| compound | symmetry | system | experimental value | functional | remark | result |
|---|---|---|---|---|---|---|
| SnGe2O3 | I4/mmm | - | - | PBE | - | volume 19 Å³ per atom |
| rhombohedral Mn3 O6 Te1 | R3 | - | - | LAK | - | magnetic moment 0.5 μB per atom |
| half-Heusler ScAuSn | - | - | - | r2SCAN | - | min. optical phonon freq. at Γ (imag. as negative) 150.4 cm⁻¹ |
| Sn3GeO8 | Pmmm | +2.25% shear strain between [001] and [010] | - | mBJ | - | calculated minimum vertical band gap 2.049 eV |
| tetragonal O6 Pb1 Sr1 Ti1 Zr1 | P4mm | - | - | GW (G0W0@PBE) | - | calculated bandgap energy 3.5 eV |
| As3 Bi1 Se2 Te4 | - | ultrathin sheet | - | LDA | doubtful | VBM depth below vacuum 5.3 eV |
| L10 NiFe | P4/mmm | - | Fe0.5Ni0.5 (alloy, Fm-3m): ordered moment = 2.54 μB (single crystal, for Fe, 300 K, disordered, neutron scattering) | rSCAN | - | mean density of states in a window of roughly ±0.2 eV centred on EF 0.605 states/eV per atom; mean magnitude of the group velocity on the Fermi surface 5.087 10⁵ m/s; spin polarization near EF -52.84 %; largest local spin magnetic moment μ_spin 2.881 μB |
| B2 AlPd | - | +1.6% strain applied along the [110] axis | - | revPBE | without LO-TO splitting | highest Γ-point phonon frequency 228 cm⁻¹ |
| tetragonal Al1 In5 P6 | P-4m2 | pressurized to 3 GPa | - | SCAN | - | volume 24 Å³ per atom |
| hexagonal Pb1 S2 Zn1 | P-6m2 | - | - | SevenNet-0 (machine-learned potential) | doubtful: it includes the strain energy of another functional's geometry | heat of formation -0.5 eV/atom |
| orthorhombic ordered In0.25Ga0.25Al0.5Sb | Pmm2 | - | - | PBE | without LO-TO splitting | highest Γ-point phonon frequency 311 cm⁻¹ |
| trigonal Mg7 Mn5 O12 | P3m1 | - | - | PBE+U | - | heat of formation -2.6 eV/atom |